DFT results

Q: What does MACE-MPA-0 (machine-learned potential) give for Hf4Ni7Ge6 (hafnium nickel germanide) [Im-3m] (+1.6% uniaxial strain along [001])?
A: The energy relative to the unstrained cell is 2.391 meV/atom and the uniaxial stress, positive in tension is 3.281 GPa.